First-principles data

- intermetallic Ir2PdGa3 (P4/mmm, #123): PET-OMat-S (machine-learned potential) volume per atom 15 Å³/atom
- scandium nickel arsenide (ScNiAs) (F-43m, #216): DFT (PBEsol) hole eff. mass (directional harmonic avg.) 0.307 m_0, Voigt–Reuss–Hill shear modulus 74.52 GPa, modulus of elasticity (Hill average) 187.6 GPa, c11 222.4 GPa, c12 82.88 GPa
- ordered Cd0.5Mg0.5S0.5Se0.5 (P-4m2, #115): DFT (r2SCAN) lattice parameter along the a axis 4.187 Å, unit-cell parameter c 11.72 Å, D_calc 4.004 g/cm^3, mean nearest-neighbour (NN) spacing 2.525 Å
- intermetallic MoAu (Pmmn, #59): MACE-MPA-0 (machine-learned potential) (remark: doubtful: it relaxed to a cell whose proportions differ from the given one's by over 8%) E_form 0.2 eV per atom
- potassium gold selenide (KAuSe2) (P4/mbm, #127), -2% biaxial strain in the (100) plane: BEEF-vdW minimum optical phonon frequency ω_min at the Γ point (imaginary modes negative) 20.86 cm⁻¹
- Al2BaS2Se2 (Cccm, #66): rMGGAC hole eff. mass (directional harmonic avg.) 0.829 m_0
- Br4CoF4Ni3 (Cm, #8): DFT (r2SCAN) (remark: not the ground state; doubtful: it includes the strain energy of another functional's geometry) ΔE_mix vs. P21/m CoFBr and P21/m NiFBr 2.084 meV per atom
- intermetallic CuAl (P6/mmm, #191), on the lattice of NiAl: hybrid DFT (HSE06) computed bandgap energy 0.0 eV; vs experiment: unstrained CuAl (C2/m): band gap 0 eV (metallic, no gap)
- TiPdNiIn (F-43m): DFT (PBEsol) computed bandgap energy 0.0 eV
- ClHfS2Tl (P21/m, #11), +1.5% uniaxial strain along [010]: DFT (r2SCAN) total (electronic + ionic) dielectric constant 23
- HgCd4S2Te3 (R3m): r2SCAN+rVV10 (remark: doubtful: it includes the strain energy of another functional's geometry) E_form -0.5 eV per atom
- hcp gold: DFT (r2SCAN) polycrystalline transverse sound velocity 1.135 km/s, elastic Debye temperature θD 147.5 K; vs experiment: Au (fcc, Fm-3m): Debye temperature 165 K (0 K, calorimetric); Au (phase not stated): transverse speed of sound 1.2 km/s (293 K, isotropic solid)
- ZnCdAl2Cl8 (P1): rVV10 electron effective mass 0.70 m_0
- actinium scandium tungsten oxide (AcScWO6) (P312, #149): optB88-vdW electron effective mass 2.21 m_0
- ordered Cd0.2Zn0.8S0.6Te0.4 (R3m, #160), at 2 GPa: Stillinger-Weber (force field) minimum optical phonon frequency ω_min at the Γ point (imaginary modes negative) 43.03 cm⁻¹
- potassium silver chloride (K3AgCl4) (Cmmm, #65): DFT (r2SCAN) volume per atom 28 Å³/atom
- S2Te2VW (P3m1, #156): hybrid DFT (HSE06) (remark: doubtful: it includes the strain energy of another functional's geometry) E_form -0.6 eV per atom
- intermetallic Y2ZnIn (P4/mmm, #123), +1.2% uniaxial strain along [001]: hybrid DFT (HSE06) (remark: without LO-TO splitting) ω_max(Γ) 152 cm⁻¹
- yttrium aluminum nitride (Y3AlN) (Pm-3m, #221): hybrid DFT (HSE06) (remark: doubtful: it includes the strain energy of another functional's geometry) E_form -1.1 eV per atom
- intermetallic YIrZn (Cmcm, #63): hybrid DFT (HSE06) N(E) within ~0.2 eV of EF 0.397 states/eV per atom
- HfSSe7Sn3 (P3m1, #156), +1.2% biaxial strain in the (0001) plane: rVV10 (remark: without LO-TO splitting) ω_max(Γ) 278 cm⁻¹
- GaInO6SnSr (R3, #146), on the lattice of SrAlInSnO6: DFT (PBEsol) total (electronic + ionic) dielectric constant 12
- AlB2GaO7Sr (R3, #146), +3% biaxial strain in the (0001) plane, other dimensions held: DFT (r2SCAN) (remark: without LO-TO splitting) ω_max(Γ) 1230 cm⁻¹
- Cd5S4Te (I-4m2): DFT (LDA) (remark: without LO-TO splitting) ω_max(Γ) 284 cm⁻¹